Calculations on Sn substituting for Nb (site 1 of 4) in Nb6WIr [Amm2] (1 in 24) with DFT-LDA yield an electronic DOS in a window of about ±0.4 eV centered on the Fermi energy of 0.693 states/eV per atom.

With DFT (PBEsol), we obtain for a (101̄0) slab of K₂AgVCl₆ [P3̄m1, trigonal] (thickness t = 11.9 Å) an electronic DOS in a window of about ±0.2 eV centered on the Fermi energy of 0.739 states/eV per atom, a spin polarisation of the electronic states near the Fermi level of 100 % and a maximum local spin moment of 1.794 Bohr magnetons.

With r2SCAN+rVV10, we obtain for a (0 0 1) slab of LuNiAl₂ [Cmcm, orthorhombic] (thickness t = 13.5 Å) a work function φ of 4.10 eV.

With DFT (PBEsol), we obtain for Au₃AgCu₂ [P4/mmm, tetragonal] an electronic DOS in a window of about ±0.2 eV centered on the Fermi energy of 0.302 states/eV per atom.